DFT results

tetragonal CoNi<sub>2</sub>OsRhPt<sub>4</sub> [I4mm] / r2SCAN / formation energy from the elements -0.08 eV per atom
orthorhombic MgAl<sub>2</sub>SiC<sub>3</sub> [Pmmn] / r2SCAN / formation energy from the elements -0.16 eV per atom
NaSc6N2 [P-3m1] / r2SCAN / formation energy from the elements -0.92 eV per atom
YAgCdF6 [P-6] / r2SCAN / formation energy from the elements -3.09 eV per atom
rhombohedral Zr<sub>3</sub>Tl<sub>2</sub>B<sub>4</sub> [R-3m] / r2SCAN / formation energy from the elements -0.59 eV per atom
monoclinic Hf<sub>7</sub>WGa<sub>8</sub>Ge<sub>8</sub> [Pm] / r2SCAN / formation energy from the elements -0.41 eV per atom
monoclinic Zr<sub>8</sub>C<sub>6</sub>Bi<sub>5</sub> [P2/m] / r2SCAN / formation energy from the elements -0.72 eV per atom
tetragonal CdGaAlSiP<sub>4</sub> [I-4] / r2SCAN / formation energy from the elements -0.42 eV per atom